First-principles data

Mn4SiO10 in P42/mnm by r2SCAN+U => density 5.05 g cm⁻³
Pt2ScInTe5 (platinum scandium indium telluride) in P-1, No. 2 by r2SCAN+rVV10 => density 8.19 g cm⁻³, E_hull (compound itself excluded from the hull) 147 meV/atom, energy of cohesion 4.11 eV per atom, density of states at the Fermi energy 0.38 per eV per atom
Y2SbO5 in P-1, No. 2 by r2SCAN+rVV10 => density 5.70 g cm⁻³, E_hull (compound itself excluded from the hull) 79 meV/atom, energy of cohesion 6.28 eV per atom
Sr2CrMn2As2O2 in I4/mmm by DFT-r2SCAN => density 5.43 g cm⁻³, E_hull (compound itself excluded from the hull) -32 meV/atom, energy of cohesion 4.46 eV per atom
GaTi2SiN5 in P21/c, No. 14 by DFT-r2SCAN => density 4.28 g cm⁻³, E_hull (compound itself excluded from the hull) 69 meV/atom, energy of cohesion 5.83 eV per atom, density of states at the Fermi energy 0.19 per eV per atom
ordered Sb2Se0.75S2.25 in P-1, No. 2 by r2SCAN+rVV10 => density 4.91 g cm⁻³, E_hull (compound itself excluded from the hull) 4 meV/atom, energy of cohesion 3.22 eV per atom
KTiTe2 (potassium titanium telluride) in P-3m1, No. 164 by DFT-r2SCAN => density 4.63 g cm⁻³, energy of cohesion 3.55 eV per atom
K2Na6Bi2O4Te3 in P-1 by r2SCAN+rVV10 => density 4.16 g cm⁻³, E_hull (compound itself excluded from the hull) 113 meV/atom, energy of cohesion 3.14 eV per atom
LaBi3O6 (lanthanum bismuth oxide) in P1, No. 1 by r2SCAN+rVV10 => density 8.21 g cm⁻³, E_hull (compound itself excluded from the hull) 47 meV/atom, energy of cohesion 4.83 eV per atom
Sr2Nb2O5 (strontium niobium oxide) in P21, No. 4 by DFT-r2SCAN => density 5.29 g cm⁻³, E_hull (compound itself excluded from the hull) 93 meV/atom, energy of cohesion 6.23 eV per atom
Fe14O19(OH)4 in C2, No. 5 by r2SCAN+U+rVV10 => density 4.65 g cm⁻³, E_hull (compound itself excluded from the hull) 52 meV/atom
NiZr2O5 (nickel zirconium oxide) in Cmmm, No. 65 by r2SCAN+U => density 5.10 g cm⁻³, E_hull (compound itself excluded from the hull) 68 meV/atom
Ni3NbO6 (nickel niobium oxide) in R-3, No. 148 by r2SCAN+U => density 5.94 g cm⁻³, E_hull (compound itself excluded from the hull) 47 meV/atom
BiGaO3 (bismuth gallium oxide) in Pc, No. 7 by DFT-r2SCAN => density 8.29 g cm⁻³, E_hull (compound itself excluded from the hull) 26 meV/atom, energy of cohesion 4.37 eV per atom
Ba3Cu2O5 (barium copper oxide) in Cmcm, No. 63 by DFT-r2SCAN => density 6.13 g cm⁻³, E_hull (compound itself excluded from the hull) 3 meV/atom, energy of cohesion 4.87 eV per atom
monoclinic Bi2O3 by DFT-r2SCAN => density 9.27 g cm⁻³, E_hull (compound itself excluded from the hull) -44 meV/atom, energy of cohesion 3.87 eV per atom [experiment: density = 9200 kg/m³ (monoclinic), cohesive energy = 1735.6 kJ/mol (298.15 K, enthalpy of atomisation at 298 K)]